Calculated properties

When ScNi7 (P-6m2) is calculated with DFT-r2SCAN, the average DOS within approximately ±0.4 eV of the Fermi level is 1.069 states/eV per atom, the spin polarization near the Fermi level is -67.20 % and the highest spin moment of any atom is 0.730 μ_B.
When a (11-20)-oriented surface of Y5P4Sb (R-3m) (8.0 Å thick layer) is calculated with r2SCAN+SOC, the average DOS within approximately ±0.2 eV of the Fermi level is 0.120 states/eV per atom.
When YSc3Sb4 (Cmmm) is calculated with DFT-PBEsol, the mean atomic volume is 25.5 A^3/atom.
We ran vdW-DF2 on Ga on the Si site in SiTe2 (C2/c) (1 in every 12 substituted) and found that its theoretical E_gap (HOMO-LUMO) is 0.000 eV.